crystal; symmetry; theory; net magnetization [μB/atom]
BiScZr; No. 139; DFT (PBEsol); 0.00
K2MoO4; C2/m; HSE06 hybrid DFT; 0.00
Nb9O21(AsO4); C2; r2SCAN meta-GGA; 0.00
Al4GeS7; No. 31; r2SCAN meta-GGA; 0.00
Mo3S3Tl; No. 176; r2SCAN+rVV10; 0.00
KZn4P3; R-3m; r2SCAN+rVV10; 0.00
CdGa9Sb9Se; No. 160; HSE06+D3; 0.00
AlB4Sc3; No. 47; DFT (PBEsol); 0.00